Formula	Space group	System	Theory	Remark	Result
o-HfO2	#29	native O interstitial (O_i), M_tot = 1 μ_B at q = +1, M_tot = 0 μ_B at q = 0	hybrid DFT (HSE06)	one charge is never the lowest (negative U); such values missed their lab check	reorganisation energy λ for q = +1, starting at the q = 0 equilibrium geometry 1.06 eV; Huang–Rhys factor for lattice relaxation after the charge-state change 0 → +1, evaluated in charge state +1 31; accepting-mode phonon energy ħΩ for charge state +1, along the +1/0 configuration coordinate 28 meV; reorganisation energy λ for q = 0, starting at the q = +1 equilibrium geometry 1.35 eV; Huang–Rhys factor for lattice relaxation after the charge-state change +1 → 0, evaluated in charge state 0 39; accepting-mode phonon energy ħΩ for charge state 0, along the +1/0 configuration coordinate 30 meV
GaAs	-	K on the Ga site (K_Ga)	DD-RSH-CAM	a charge may not be stable; unreliable, as a larger cell changes the relaxation energy greatly	reorganisation energy λ for hole capture by a centre of charge -2 0.37 eV